When thermal ALD of NiAl on Al/Ni-terminated NiAl(110) from Ni(acac)2, then Al(N(CH3)2)3, then H2 (doses: 10 Pa for 2 s then 100 Pa for 10 s then 100 Pa for 10 s, with 5 s purges, acac: acetylacetonate) is calculated with a mean-field microkinetic model on r²SCAN+rVV10//rev-vdW-DF2 (worse than guessing on published processes) (remark: this model missed its lab check; the model has no sink for the precursor's carbon, so any that stays limits growth; saturation is unsure, as dense layers rebuild the surface; no growth of NiAl, with solid Al2O3 favoured; that may be false, as this functional puts deposition too far uphill; not yet steady), the net Al deposition per ALD cycle at 300 °C is 0.00 atoms/nm², the net Ni deposition per ALD cycle at 300 °C is 0.0050 atoms/nm², the net Al deposition per ALD cycle at 400 °C is 0.16 atoms/nm² and the net Ni deposition per ALD cycle at 400 °C is 0.11 atoms/nm². When thermal ALD of RuAl on Al-terminated RuAl(100) from [RuCl2(CO)3]2, then Al(C2H5)3 (doses: 10 Pa for 2 s then 100 Pa for 10 s, with 5 s purges) is calculated with a mean-field microkinetic model on optB88-vdW//rev-vdW-DF2 (worse than guessing on published processes) (remark: this model missed its lab check; growth from the precursor alone may be false; the model has no sink for the precursor's carbon, so any that stays limits growth; no growth of RuAl, with solid C favoured; that may be false, as this functional puts deposition too far uphill; the co-reactant alone keeps depositing its own metal), the net Al deposition per ALD cycle at 200 °C is 0.00 atoms/nm² and the net Ru deposition per ALD cycle at 200 °C is 0.00 atoms/nm². When thermal atomic layer deposition of Al₃Ti from TiBr₄, followed by Al(CH₃)₂Cl and then H₂, on the Al-terminated Al₃Ti(110) surface (doses: 10 Pa for 2 s then 100 Pa for 10 s then 100 Pa for 10 s, with 5 s purges) is calculated with a mean-field microkinetic model on rev-vdW-DF2 (worse than guessing on published processes) (remark: this model missed its lab check; saturation is unsure, as dense layers rebuild the surface; the cycles deposit an excess of the co-reactant's metal, with solid C favoured; the co-reactant alone keeps depositing its own metal), the net Al deposition per ALD cycle at 400 °C is 9.9 atoms/nm² and the net Ti deposition per ALD cycle at 400 °C is 0.00 atoms/nm². We ran a mean-field microkinetic model on RPBE//rev-vdW-DF2 (worse than guessing on published processes) on thermal TiAl ALD on the Al-terminated (110) face of γ-TiAl with Ti(CH₃)Cl₃ as the first reactant, AlI₃ as the second and H₂ as the third (doses: 10 Pa for 2 s then 100 Pa for 10 s then 100 Pa for 10 s, with 5 s purges) (remark: this model missed its lab check; growth from the precursor alone may be false; the model has no sink for the precursor's carbon, so any that stays limits growth; saturation is unsure, as dense layers rebuild the surface; etching, with solid C favoured; that may be false, as this functional puts deposition too far uphill; the amount may depend on the film's assumed reach; the precursor alone deposits more if its residues can form a compound) and found that its net Al deposition per ALD cycle at 300 °C is -7.5 atoms/nm², its net Ti deposition per ALD cycle at 300 °C is -7.5 atoms/nm², its net Al deposition per ALD cycle at 400 °C is -7.5 atoms/nm² and its net Ti deposition per ALD cycle at 400 °C is -7.5 atoms/nm². When thermal ALD of Al₃Sc on Al/Sc-terminated Al₃Sc(111) using ScBr₃, Al(CH₃)₂Cl and H₂ in sequence (doses: 10 Pa for 2 s then 100 Pa for 10 s then 100 Pa for 10 s, with 5 s purges) is calculated with a mean-field microkinetic model on optB88-vdW//rev-vdW-DF2 (worse than guessing on published processes) (remark: this model missed its lab check; saturation is unsure, as dense layers rebuild the surface; growth, off the film's composition, with solid C favoured; the co-reactant alone keeps depositing its own metal), the net Al deposition per ALD cycle at 400 °C is 28 atoms/nm² and the net Sc deposition per ALD cycle at 400 °C is 0.86 atoms/nm². We ran a mean-field microkinetic model on r²SCAN+rVV10//rev-vdW-DF2 (worse than guessing on published processes) on CoAl thermal ALD (Co(acac)3 → Al(C₂H₅)₃) on Al/Co-terminated CoAl(110) (doses: 10 Pa for 2 s then 100 Pa for 10 s, with 5 s purges, acac: acetylacetonate) (remark: this model missed its lab check; the model has no sink for the precursor's carbon, so any that stays limits growth; the slab's lower magnetic state isn't used; the cycles deposit an excess of the co-reactant's metal, with solid Al2O3 favoured; the co-reactant alone keeps depositing its own metal) and found that its net Al deposition per ALD cycle at 300 °C is 1.4 atoms/nm², its net Co deposition per ALD cycle at 300 °C is 0.00 atoms/nm², its net Al deposition per ALD cycle at 400 °C is 14 atoms/nm² and its net Co deposition per ALD cycle at 400 °C is 0.00 atoms/nm². We ran a mean-field microkinetic model on optB88-vdW//rev-vdW-DF2 (worse than guessing on published processes) on thermal ALD of IrAl on Al/Ir-terminated IrAl(110) from Ir(Me-amd)(CO)2, then AlCl3, then H2 (doses: 10 Pa for 2 s then 100 Pa for 10 s then 100 Pa for 10 s, with 5 s purges, Me-amd: N,N'-dimethylacetamidinate) (remark: this model missed its lab check; growth from the precursor alone may be false; the precursor already loosens a ligand as it lands; the model has no sink for the precursor's carbon, so any that stays limits growth; unlimited, CVD-like growth from an endless supply of gas, off the film's composition, with solid C favoured) and found that its net Al deposition per ALD cycle at 200 °C is 0.00 atoms/nm², its net Ir deposition per ALD cycle at 200 °C is 20 atoms/nm², its net Al deposition per ALD cycle at 300 °C is 1.3 atoms/nm², its net Ir deposition per ALD cycle at 300 °C is 390 atoms/nm², its net Al deposition per ALD cycle at 400 °C is 0.23 atoms/nm² and its net Ir deposition per ALD cycle at 400 °C is 540 atoms/nm². When thermal ALD of RhAl on Al/Rh-terminated RhAl(110) from Rh(CH2CHCH2)(CO)2, then Al(CH3CH(CH2)CH3)3 (doses: 10 Pa for 2 s then 100 Pa for 10 s, with 5 s purges) is calculated with a mean-field microkinetic model on RPBE//rev-vdW-DF2 (worse than guessing on published processes) (remark: this model missed its lab check; the model has no sink for the precursor's carbon, so any that stays limits growth; no growth of RhAl, with solid C favoured; that may be false, as this functional puts deposition too far uphill; not yet steady), the net Al deposition per ALD cycle at 100 °C is 0.00 atoms/nm² and the net Rh deposition per ALD cycle at 100 °C is 0.0087 atoms/nm². We ran a mean-field microkinetic model on r²SCAN+rVV10//rev-vdW-DF2 (worse than guessing on published processes) on thermal ALD of Al3Ta on Al-terminated Al3Ta(110) from Ta((CH3)3CN)(N(CH3)2)3, then Al(CH3CH(CH2)CH3)3 (doses: 10 Pa for 2 s then 100 Pa for 10 s, with 5 s purges) (remark: this model missed its lab check; growth from the precursor alone may be false; the model has no sink for the precursor's carbon, so any that stays limits growth; saturation is unsure, as dense layers rebuild the surface; no growth of Al3Ta, with solid AlN favoured; that may be false, as this functional puts deposition too far uphill; the co-reactant alone keeps depositing its own metal) and found that its net Al deposition per ALD cycle at 100 °C is 0.00 atoms/nm² and its net Ta deposition per ALD cycle at 100 °C is 0.00 atoms/nm².